Calculated properties

| formula | case | method | remark | vibrational frequency of Cl in the fixed host (lowest of three modes) [cm⁻¹] | vibrational frequency of Cl in the fixed host (middle of three modes) [cm⁻¹] | vibrational frequency of Cl in the fixed host (highest of three modes) [cm⁻¹] |
|---|---|---|---|---|---|---|
| excess chlorine atom in a-Ta$_{75}$Si$_{25}$ | in one cell, at the most stable site, with nearby atoms Ta 2.41, Ta 2.42, Ta 2.45, Ta 2.54, Ta 2.57, Si 2.74, Si 2.75 Å away | r2SCAN meta-GGA | a most stable site has a host atom moved to another place, and a lower one may have been missed; a learned potential made the glass | 217 | 332 | 365 |